{"compound": "amorphous phase of InGaZnO4 (3 K/ps quench)", "system": "Ga atom (bonded to 4 O and 1 H; to 4 O without the defect; 1.95 Å from the defect) at an O vacancy holding one H (charge -1; as H on metal; the missing O was bonded to 3 In; nearest metals In at 1.9 Å, In at 1.9 Å, In at 2.0 Å, Zn at 2.9 Å and Ga at 3.5 Å)", "method": "LAK on r2SCAN geometries", "remark": "such values missed their lab check; a learned potential made the glass; metals trap two of the electrons, and in HSE06 such forms are almost never as stable as charge +1; includes a lasting rearrangement of the glass", "nuclear quadrupole coupling constant C_Q of ⁷¹Ga [MHz]": 6.2}